Calculated properties

| Compound | Space group | Case | Functional | Remark | Calculated smallest direct gap [eV] | experimental value |
|---|---|---|---|---|---|---|
| cubic perovskite BaLiF3 | - | - | DFT-r2SCAN | - | 7.400 | band gap = 9.8 eV |
| rhombohedral In2MgN2 | #166 | - | DFT-PBEsol | doubtful: the gap is so narrow that the bands may be crossed or inverted | 0.128 | - |
| Li2SnF6 | P-31m | - | DFT-r2SCAN | - | 6.308 | - |
| HfTi3O8 | P2/m | -1.5% biaxial strain in the (100) plane, other dimensions held | GFN1-xTB (tight binding) | - | 1.471 | - |
| rhombohedral AlScO3 | #148 | at 4.5 GPa | DFT-PBEsol | - | 4.606 | - |
| Al2PSb | R3m | - | DFT-PBEsol | - | 0.424 | - |
| tetragonal ordered PbCl0.4Br1.6 | #85 | - | HSE06@PBE | - | 3.405 | - |
| tetragonal ordered W0.75Mo0.25O3 | #123 | (110) plane strained biaxially by -2.4% | DFT-PBEsol | - | 0.182 | - |
| monoclinic ordered SnSe1.25S0.75 | #8 | - | PBE+D3(BJ) | - | 0.880 | - |
| Na3As-type Na3P | - | - | PW91 | - | 0.492 | - |
| Li2PbO3 | Cmc21 | - | DFT-PBEsol | - | 1.111 | - |
| monoclinic Li2GeS3 | #9 | - | DFT-PBE | - | 2.387 | - |